crystal & symmetry & case & theory & remark & result \\
\hline
VO(SO4) (vanadium oxysulfate) & No. 75 & temperature: 300 & r2SCAN+U+rVV10 & without scattering by spins & lattice thermal conductivity in its best direction at 300 K by the Boltzmann equation in r2SCAN+U 12.81 W/(m K); mean lattice thermal conductivity with one isotope of each element at 300 K by the Boltzmann equation in r2SCAN+U 10.60 W/(m K); lattice thermal conductivity along a at 300 K by the Boltzmann equation in r2SCAN+U 12.81 W/(m K); lattice thermal conductivity along b at 300 K by the Boltzmann equation in r2SCAN+U 12.81 W/(m K); lattice thermal conductivity along c at 300 K by the Boltzmann equation in r2SCAN+U 6.05 W/(m K) \\
Mg3NiO4 (magnesium nickel oxide) & No. 221 & temperature: 300 & r2SCAN+U & without scattering by spins & lattice thermal conductivity in its best direction at 300 K by the Boltzmann equation in r2SCAN+U 39.15 W/(m K); mean lattice thermal conductivity with one isotope of each element at 300 K by the Boltzmann equation in r2SCAN+U 41.33 W/(m K); lattice thermal conductivity along a at 300 K by the Boltzmann equation in r2SCAN+U 39.15 W/(m K); lattice thermal conductivity along b at 300 K by the Boltzmann equation in r2SCAN+U 39.15 W/(m K); lattice thermal conductivity along c at 300 K by the Boltzmann equation in r2SCAN+U 39.15 W/(m K) \\
FeAl3O6 (iron aluminum oxide) & No. 146 & temperature: 300 & r2SCAN+U & without scattering by spins & lattice thermal conductivity in its best direction at 300 K by the Boltzmann equation in r2SCAN+U 18.92 W/(m K); mean lattice thermal conductivity with one isotope of each element at 300 K by the Boltzmann equation in r2SCAN+U 18.53 W/(m K); lattice thermal conductivity along a at 300 K by the Boltzmann equation in r2SCAN+U 18.26 W/(m K); lattice thermal conductivity along b at 300 K by the Boltzmann equation in r2SCAN+U 18.26 W/(m K); lattice thermal conductivity along c at 300 K by the Boltzmann equation in r2SCAN+U 18.92 W/(m K) \\
Cu3BO3 (copper(I) borate) & No. 167 & temperature: 300 & r2SCAN+U & - & lattice thermal conductivity in its best direction at 300 K by the Boltzmann equation in r2SCAN+U 3.54 W/(m K); mean lattice thermal conductivity with one isotope of each element at 300 K by the Boltzmann equation in r2SCAN+U 2.83 W/(m K); share of the heat-carrying phonons' scattering that is by four-phonon collisions at 300 K by the Boltzmann equation in r2SCAN+U 32.0 %; free path beyond which half of the heat is carried at 300 K by the Boltzmann equation in r2SCAN+U 2.6 nm; lattice thermal conductivity along a at 300 K by the Boltzmann equation in r2SCAN+U 3.54 W/(m K); lattice thermal conductivity along b at 300 K by the Boltzmann equation in r2SCAN+U 3.54 W/(m K) \\
CuBeO2 (copper beryllium oxide) & No. 131 & temperature: 300, grain: 20 & r2SCAN+U & without scattering by spins & lattice thermal conductivity in its best direction at 300 K by the Boltzmann equation in r2SCAN+U 83.88 W/(m K); mean lattice thermal conductivity with one isotope of each element at 300 K by the Boltzmann equation in r2SCAN+U 74.23 W/(m K); lattice thermal conductivity along a at 300 K by the Boltzmann equation in r2SCAN+U 83.88 W/(m K); lattice thermal conductivity along b at 300 K by the Boltzmann equation in r2SCAN+U 83.88 W/(m K); lattice thermal conductivity along c at 300 K by the Boltzmann equation in r2SCAN+U 44.19 W/(m K) \\
ZnNi3O4 (zinc nickel oxide) & No. 221 & temperature: 300 & r2SCAN+U & without scattering by spins & lattice thermal conductivity in its best direction at 300 K by the Boltzmann equation in r2SCAN+U 28.77 W/(m K); mean lattice thermal conductivity with one isotope of each element at 300 K by the Boltzmann equation in r2SCAN+U 29.44 W/(m K); lattice thermal conductivity along a at 300 K by the Boltzmann equation in r2SCAN+U 28.77 W/(m K); lattice thermal conductivity along b at 300 K by the Boltzmann equation in r2SCAN+U 28.77 W/(m K); lattice thermal conductivity along c at 300 K by the Boltzmann equation in r2SCAN+U 28.77 W/(m K) \\
BaCu3O4 (barium copper oxide) & No. 65 & temperature: 300 & r2SCAN+U & without scattering by spins & lattice thermal conductivity in its best direction at 300 K by the Boltzmann equation in r2SCAN+U 7.11 W/(m K); mean lattice thermal conductivity with one isotope of each element at 300 K by the Boltzmann equation in r2SCAN+U 5.66 W/(m K); lattice thermal conductivity along a at 300 K by the Boltzmann equation in r2SCAN+U 6.80 W/(m K); lattice thermal conductivity along b at 300 K by the Boltzmann equation in r2SCAN+U 7.11 W/(m K); lattice thermal conductivity along c at 300 K by the Boltzmann equation in r2SCAN+U 2.95 W/(m K) \\
CuPtO2 & Pmna & temperature: 300 & r2SCAN+U & without scattering by spins & lattice thermal conductivity in its best direction at 300 K by the Boltzmann equation in r2SCAN+U 57.20 W/(m K); mean lattice thermal conductivity with one isotope of each element at 300 K by the Boltzmann equation in r2SCAN+U 52.42 W/(m K); lattice thermal conductivity along a at 300 K by the Boltzmann equation in r2SCAN+U 57.20 W/(m K); lattice thermal conductivity along b at 300 K by the Boltzmann equation in r2SCAN+U 41.65 W/(m K); lattice thermal conductivity along c at 300 K by the Boltzmann equation in r2SCAN+U 54.93 W/(m K) \\
ordered W0.5Mo0.5O2 & No. 109 & temperature: 300 & r2SCAN+U & without scattering by spins & lattice thermal conductivity in its best direction at 300 K by the Boltzmann equation in r2SCAN+U 29.89 W/(m K); mean lattice thermal conductivity with one isotope of each element at 300 K by the Boltzmann equation in r2SCAN+U 27.56 W/(m K); lattice thermal conductivity along a at 300 K by the Boltzmann equation in r2SCAN+U 25.42 W/(m K); lattice thermal conductivity along b at 300 K by the Boltzmann equation in r2SCAN+U 25.42 W/(m K); lattice thermal conductivity along c at 300 K by the Boltzmann equation in r2SCAN+U 29.89 W/(m K) \\
O'3-sodium nickel dioxide & No. 12 & temperature: 300 & r2SCAN+U & without scattering by spins & lattice thermal conductivity in its best direction at 300 K by the Boltzmann equation in r2SCAN+U 29.70 W/(m K); mean lattice thermal conductivity with one isotope of each element at 300 K by the Boltzmann equation in r2SCAN+U 17.36 W/(m K); lattice thermal conductivity along a at 300 K by the Boltzmann equation in r2SCAN+U 13.14 W/(m K); lattice thermal conductivity along b at 300 K by the Boltzmann equation in r2SCAN+U 29.70 W/(m K); lattice thermal conductivity along c at 300 K by the Boltzmann equation in r2SCAN+U 8.59 W/(m K) \\
NiGeSi2O7 & No. 1 & temperature: 300 & r2SCAN+U & without scattering by spins & lattice thermal conductivity in its best direction at 300 K by the Boltzmann equation in r2SCAN+U 11.30 W/(m K); mean lattice thermal conductivity with one isotope of each element at 300 K by the Boltzmann equation in r2SCAN+U 10.60 W/(m K); lattice thermal conductivity along a at 300 K by the Boltzmann equation in r2SCAN+U 10.27 W/(m K); lattice thermal conductivity along b at 300 K by the Boltzmann equation in r2SCAN+U 10.49 W/(m K); lattice thermal conductivity along c at 300 K by the Boltzmann equation in r2SCAN+U 10.80 W/(m K) \\
Rb4Cu2HgO4 & C2/m & temperature: 300 & r2SCAN+U & - & lattice thermal conductivity in its best direction at 300 K by the Boltzmann equation in r2SCAN+U 0.81 W/(m K); mean lattice thermal conductivity with one isotope of each element at 300 K by the Boltzmann equation in r2SCAN+U 0.70 W/(m K); share of the heat-carrying phonons' scattering that is by four-phonon collisions at 300 K by the Boltzmann equation in r2SCAN+U 13.0 %; free path beyond which half of the heat is carried at 300 K by the Boltzmann equation in r2SCAN+U 8.2 nm; lattice thermal conductivity along a at 300 K by the Boltzmann equation in r2SCAN+U 0.61 W/(m K); lattice thermal conductivity along b at 300 K by the Boltzmann equation in r2SCAN+U 0.81 W/(m K) \\
BiMnAuO5 & Pbam & temperature: 300 & r2SCAN+U & without scattering by spins & lattice thermal conductivity in its best direction at 300 K by the Boltzmann equation in r2SCAN+U 5.41 W/(m K); mean lattice thermal conductivity with one isotope of each element at 300 K by the Boltzmann equation in r2SCAN+U 4.32 W/(m K); lattice thermal conductivity along a at 300 K by the Boltzmann equation in r2SCAN+U 2.59 W/(m K); lattice thermal conductivity along b at 300 K by the Boltzmann equation in r2SCAN+U 4.89 W/(m K); lattice thermal conductivity along c at 300 K by the Boltzmann equation in r2SCAN+U 5.41 W/(m K) \\
HfNiSi2O7 & No. 5 & temperature: 300 & r2SCAN+U & without scattering by spins & lattice thermal conductivity in its best direction at 300 K by the Boltzmann equation in r2SCAN+U 3.84 W/(m K); mean lattice thermal conductivity with one isotope of each element at 300 K by the Boltzmann equation in r2SCAN+U 3.64 W/(m K); lattice thermal conductivity along a at 300 K by the Boltzmann equation in r2SCAN+U 3.25 W/(m K); lattice thermal conductivity along b at 300 K by the Boltzmann equation in r2SCAN+U 3.79 W/(m K); lattice thermal conductivity along c at 300 K by the Boltzmann equation in r2SCAN+U 3.79 W/(m K) \\
TiLaAsO6 & No. 182 & temperature: 300 & r2SCAN+U & - & lattice thermal conductivity in its best direction at 300 K by the Boltzmann equation in r2SCAN+U 8.00 W/(m K); mean lattice thermal conductivity with one isotope of each element at 300 K by the Boltzmann equation in r2SCAN+U 7.83 W/(m K); share of the heat-carrying phonons' scattering that is by four-phonon collisions at 300 K by the Boltzmann equation in r2SCAN+U 3.4 %; free path beyond which half of the heat is carried at 300 K by the Boltzmann equation in r2SCAN+U 29.0 nm; lattice thermal conductivity along a at 300 K by the Boltzmann equation in r2SCAN+U 8.00 W/(m K); lattice thermal conductivity along b at 300 K by the Boltzmann equation in r2SCAN+U 8.00 W/(m K) \\
Co2Mn5O8 & P21 & temperature: 300 & r2SCAN+U & without scattering by spins & lattice thermal conductivity in its best direction at 300 K by the Boltzmann equation in r2SCAN+U 3.01 W/(m K); mean lattice thermal conductivity with one isotope of each element at 300 K by the Boltzmann equation in r2SCAN+U 2.50 W/(m K); lattice thermal conductivity along a at 300 K by the Boltzmann equation in r2SCAN+U 2.29 W/(m K); lattice thermal conductivity along b at 300 K by the Boltzmann equation in r2SCAN+U 3.01 W/(m K); lattice thermal conductivity along c at 300 K by the Boltzmann equation in r2SCAN+U 2.27 W/(m K) \\